First-principles data

[HSE06 hybrid DFT] SrLaGa2 (P-1), In substituting for Ga (8-fold site), 1 in 16: substitutional energy = 0.12 eV
[r2SCAN meta-GGA] cubic WCrMn4 (F-43m), Fe substituting for W (FeW), on 1 of 4 sublattice sites (remark: doubtful): substitutional energy = 0.40 eV
[MACE-MPA-0+D3(BJ) (machine-learned potential)] monoclinic BaI2O6 (C2/c), Cs substituting for Ba (CsBa), on 1 of 4 sublattice sites: substitutional energy = 4.65 eV
[HSE06 hybrid DFT] stannite Cu2CdGeSe4, Na substituting for Ge (NaGe), on 1 of 4 sublattice sites (remark: doubtful: it includes the strain energy of another functional's geometry): substitutional energy = 2.21 eV
[PET-OMat-S (machine-learned potential)] orthorhombic LaZn2GaGe (Cmme), Al substituting for Ge (AlGe), on 1 of 6 sublattice sites: substitutional energy = 0.17 eV
[MACE-MPA-0 (machine-learned potential)] tetragonal Ti5Si4 (P4_12_12), Ga substituting for Si (GaSi) (site 2 of 2), on 1 of 16 sublattice sites: substitutional energy = 0.78 eV
[MACE-MPA-0 (machine-learned potential)] tetragonal CuAl2O4 (I4_1/amd), Se substituting for Cu (SeCu), on 1 of 4 sublattice sites: substitutional energy = 2.74 eV
[MACE-MPA-0 (machine-learned potential)] potassium gallium hydride (KGaH) (C2/m), Rb at the K position, 1 in 24: substitutional energy = 0.09 eV
[GGA-PBEsol] monoclinic Cd3ZnSe2Te2 (Pm), In substituting for Cd (InCd) (site 2 of 3), on 1 of 12 sublattice sites: substitutional energy = 0.86 eV
[GGA-PBEsol] tetragonal Cu4Zn4Al (I4/mmm), Hg substituting for Zn (HgZn), on 1 of 12 sublattice sites: substitutional energy = 0.74 eV
[BEEF-vdW] Ba2CuO3 (Immm), Sb substituting for Cu, 1 in 5 (remark: doubtful: it includes the strain energy of another functional's geometry): substitutional energy = -0.82 eV
[r2SCAN meta-GGA] bridgmanite (MgSiO3) (Pnma), Cu substituting for Mg (CuMg), on 1 of 8 sublattice sites: substitutional energy = 5.42 eV
[r2SCAN meta-GGA] TiMoCN (P63mc), S substituting for N, 1 in 8 (remark: doubtful): substitutional energy = 0.68 eV
[r2SCAN+rVV10] Lu2ScAlO6 (R3), Zr substituting for Sc, 1 in 4: substitutional energy = 1.77 eV
[HSE06 hybrid DFT] tetragonal Ti2WAl (P4/mmm), Ga substituting for Al (GaAl), on 1 of 8 sublattice sites: substitutional energy = -0.18 eV
[BLYP] tetragonal Mo2RhCo (P4/mmm), Nb substituting for Mo (NbMo), on 1 of 16 sublattice sites (remark: doubtful: it includes the strain energy of another functional's geometry): substitutional energy = -0.44 eV